## monoclinic In₄As₃Sb [Pc, No. 7]
PET-OMat-S (machine-learned potential) results
bulk modulus K: 44 GPa